First-principles data

Calculations on Mo(CO)6 adsorbed on a full inhibitor layer of butyltrihydroxysilane (bound by Si(nBu)(OH)3 + H* → SiC4H11O2* + H2O; 2.8 per nm²), less one molecule per cell, on a-SiO2 with an OH site density of 4.1 sites/nm² (1.45 nm² supercell) with transition-state theory on ωB97M-V//r2SCAN+rVV10 (remark: not checked against measurements; one patch of a glass that a learned potential made; the slab has a lower form; with estimated vibrations) yield an activation energy for molecular desorption from the Arrhenius equation at 250 °C of 0.75 eV, a log10 of the first-order rate constant for molecular desorption in s⁻¹ at 150 °C of 7.4, a log10 of the first-order rate constant for molecular desorption in s⁻¹ at 250 °C of 9.2 and a log10 of the first-order rate constant for molecular desorption in s⁻¹ at 350 °C of 10.3.
Calculations on bis(ethylcyclopentadienyl)ruthenium adsorbed on a full inhibitor layer of 1,2-ethanedithiol (bound by ethanedithiol → C2H5S2* + ½ H2; 3.2 per nm²) on Ru (0001), bare (1.57 nm² supercell) with transition-state theory on rev-vdW-DF2//r2SCAN+rVV10 (remark: not checked against measurements; with estimated vibrations) yield an activation energy for molecular desorption from the Arrhenius equation at 250 °C of 0.55 eV, a log10 of the first-order rate constant for molecular desorption in s⁻¹ at 150 °C of 11.7 and a log10 of the first-order rate constant for molecular desorption in s⁻¹ at 250 °C of 12.9.
With transition-state theory on r2SCAN+rVV10, we obtain for 1-hexyne adsorbed on W (110), bare (1.13 nm² supercell) an activation energy for molecular desorption from the Arrhenius equation at 250 °C of 5.14 eV, a log10 of the desorption prefactor of the molecularly adsorbed species in s⁻¹ at 250 °C of 19.3, a log10 of the first-order rate constant for molecular desorption in s⁻¹ at 150 °C of -41.9, a log10 of the first-order rate constant for molecular desorption in s⁻¹ at 250 °C of -30.1, a log10 of the first-order rate constant for molecular desorption in s⁻¹ at 350 °C of -22.2 and a log10 of the first-order rate constant for molecular desorption in s⁻¹ at 450 °C of -16.5.
With transition-state theory on HSE06-D3(BJ)//r2SCAN+rVV10, we obtain for benzenethiol adsorbed on a-HfO2 with an OH site density of 6.7 sites/nm² (1.19 nm² supercell) (remark: not checked against measurements; one patch of a glass that a learned potential made) an activation energy for molecular desorption from the Arrhenius equation at 250 °C of 1.14 eV, a log10 of the first-order rate constant for molecular desorption in s⁻¹ at 150 °C of 3.9, a log10 of the first-order rate constant for molecular desorption in s⁻¹ at 250 °C of 6.5, a log10 of the first-order rate constant for molecular desorption in s⁻¹ at 350 °C of 8.3 and a log10 of the first-order rate constant for molecular desorption in s⁻¹ at 450 °C of 9.5.
With transition-state theory on ωB97M-V//r2SCAN+rVV10, we obtain for trimethylaluminium adsorbed on a full inhibitor layer of aniline (bound by aniline + OH* → C6H6N* + H2O; 4.5 per nm²), less one molecule per cell, on a-Al2O3 with an OH site density of 7.2 sites/nm² (1.11 nm² supercell) (remark: not checked against measurements; one patch of a glass that a learned potential made; the slab has a lower form; with estimated vibrations) an activation energy for molecular desorption from the Arrhenius equation at 250 °C of 0.99 eV, a log10 of the first-order rate constant for molecular desorption in s⁻¹ at 150 °C of 4.1, a log10 of the first-order rate constant for molecular desorption in s⁻¹ at 250 °C of 6.3 and a log10 of the first-order rate constant for molecular desorption in s⁻¹ at 350 °C of 7.9.
With transition-state theory on optB88-vdW//r2SCAN+rVV10, we obtain for SiH2I2 adsorbed on amorphous Si3N4 with surface densities of 4.3 NH2 and 4.3 NH per nm² (1.16 nm² supercell) (remark: not checked against measurements; one patch of a glass that a learned potential made; the adsorbed molecule has a nearly broken bond; the slab has a lower form) an activation energy for molecular desorption from the Arrhenius equation at 250 °C of 0.91 eV, a log10 of the first-order rate constant for molecular desorption in s⁻¹ at 150 °C of 6.8, a log10 of the first-order rate constant for molecular desorption in s⁻¹ at 250 °C of 8.9, a log10 of the first-order rate constant for molecular desorption in s⁻¹ at 350 °C of 10.3 and a log10 of the first-order rate constant for molecular desorption in s⁻¹ at 450 °C of 11.3.
With transition-state theory on optB88-vdW//r2SCAN+rVV10, we obtain for RuO4 adsorbed on a full inhibitor layer of benzotriazole (bound by benzotriazole → C6H4N3* + ½ H2; 5.0 per nm²), less one molecule per cell, on bare TiN(100) (1.78 nm² cell) (remark: not checked against measurements; it binds more strongly between the inhibitors; the adsorbed precursor is ionized, so this holds only at about one per cell; with estimated vibrations) an activation energy for molecular desorption from the Arrhenius equation at 250 °C of 0.60 eV, a log10 of the first-order rate constant for molecular desorption in s⁻¹ at 150 °C of 8.3, a log10 of the first-order rate constant for molecular desorption in s⁻¹ at 250 °C of 9.7 and a log10 of the first-order rate constant for molecular desorption in s⁻¹ at 350 °C of 10.6.